Simulation summary

According to r2SCAN, Ge–As–Te–Se glass (44 at.% Ge, 8 at.% As, 24 at.% Te and 24 at.% Se) (remark: a learned potential made the glass) has a static relative permittivity of 22.5.

At the r2SCAN+rVV10 level, amorphous Sn40Ga26Zn21Al13 oxide (remark: a learned potential made the glass) shows a volumetric mass density of 5.692 g cm⁻³, a modulus of elasticity in tension of 123 GPa, an avg. CN of cations of 5.08, an average bond length d_avg of 1.981 angstrom and a ΔEf of -1.96 eV atom⁻¹.

According to r2SCAN, Si–Sb–Te glass (21 at.% Si, 13 at.% Sb and 66 at.% Te) (remark: a learned potential made the glass) has a static relative permittivity of 17.3.

At the r2SCAN with HSE06's shift level, Ge–As–Te glass (18 at.% Ge, 45 at.% As and 37 at.% Te) (remark: a learned potential made the glass; this method failed a lab check: Tauc gap, between like materials) shows a theoretical optical band gap (Tauc) of 0.645 eV.

According to r2SCAN, Fe–B–P glass (57 at.% Fe, 24 at.% B and 19 at.% P) (remark: a learned potential made the glass) has a volumetric mass density of 6.523 g cm⁻³, an average coordination number Z of 10.8, an average bond length d_avg of 2.391 angstrom and a ΔEf of -0.0612 eV atom⁻¹.

At the r2SCAN with HSE06's shift level, amorphous B67Mg33 oxide (remark: a learned potential made the glass) shows a theoretical optical band gap (Tauc) of 6.94 eV and a n at 633 nm of 1.562.

According to r2SCAN with HSE06's shift, Ge–As–Se glass (50 at.% Ge, 18 at.% As and 32 at.% Se) (remark: a learned potential made the glass) has a n at 1550 nm of 4.150.

According to HSE06, amorphous Si92Y8 oxide (remark: a learned potential made the glass) has a theoretical E_gap (incl. tail states) of 6.25 eV.

At the r2SCAN+rVV10 level, amorphous Si16Ge9Sb9Se66 (remark: a learned potential made the glass) shows a volumetric mass density of 3.947 g cm⁻³, a modulus of elasticity in tension of 14.9 GPa, an average coordination number Z of 2.62, an average bond length d_avg of 2.390 angstrom and a ΔEf of -0.296 eV atom⁻¹.

At the r2SCAN level, amorphous Si69Al16Ca15 oxide (remark: a learned potential made the glass) shows a static relative permittivity of 5.75.

According to r2SCAN with HSE06's shift, Zr-Al-O-N glass (cation ratio Zr:Al = 67:33, N/(N+O) = 0.49) (remark: a learned potential made the glass) has a theoretical optical band gap (Tauc) of 3.30 eV and a n at 633 nm of 2.407.

According to HSE06, Si-Y-Mg-Al-O-N glass (cation ratio Si:Y:Mg:Al = 44:28:20:8, N/(N+O) = 0.17) (remark: a learned potential made the glass) has a theoretical E_gap (incl. tail states) of 4.60 eV.

According to r2SCAN, In0.38Ga0.29Si0.18Sn0.15Ox glass (remark: a learned potential made the glass) has a static relative permittivity of 13.2.

At the r2SCAN level, amorphous In52Zn25Zr13W10 oxide (remark: a learned potential made the glass) shows a static relative permittivity of 17.7.

At the r2SCAN level, GeSiOx glass (Ge:Si = 53:47) (remark: a learned potential made the glass) shows a static relative permittivity of 4.79.

At the r2SCAN with HSE06's shift level, ZrHfTiOx glass (Zr:Hf:Ti = 54:27:19) (remark: a learned potential made the glass) shows a theoretical optical band gap (Tauc) of 4.34 eV and a n at 633 nm of 2.197.

At the r2SCAN with HSE06's shift level, amorphous In37Sn26Zn19Al18 oxide (remark: a learned potential made the glass) shows a n at 633 nm of 2.031.

According to r2SCAN, Ge–Te–Se glass (27 at.% Ge, 17 at.% Te and 56 at.% Se) (remark: a learned potential made the glass) has a static relative permittivity of 10.0.

At the r2SCAN with HSE06's shift level, Ta0.41Si0.36Hf0.23Ox glass (remark: a learned potential made the glass) shows a theoretical optical band gap (Tauc) of 5.05 eV and a n at 633 nm of 1.836.

At the r2SCAN+rVV10 level, hafnium titanium oxide glass (Ti/(Hf+Ti) = 0.14) (remark: a learned potential made the glass) shows a volumetric mass density of 8.900 g cm⁻³, a modulus of elasticity in tension of 160 GPa, an avg. CN of cations of 6.39, an average bond length d_avg of 2.086 angstrom and a ΔEf of -3.68 eV atom⁻¹.

At the r2SCAN level, HfYOx glass (Hf:Y = 90:10) (remark: a learned potential made the glass) shows a static relative permittivity of 20.2.

According to r2SCAN, Hf0.52Si0.27Sr0.11Zr0.1Ox glass (remark: a learned potential made the glass) has a static relative permittivity of 12.9.

According to r2SCAN+rVV10, Ge–Te–Se glass (5 at.% Ge, 64 at.% Te and 31 at.% Se) (remark: a learned potential made the glass) has a volumetric mass density of 5.331 g cm⁻³, a modulus of elasticity in tension of 17.7 GPa, an average coordination number Z of 2.29, an average bond length d_avg of 2.679 angstrom and a ΔEf of 0.0691 eV atom⁻¹.

At the r2SCAN with HSE06's shift level, In-Ga-O glass (cation ratio In:Ga = 52:48) (remark: a learned potential made the glass) shows a n at 633 nm of 2.012.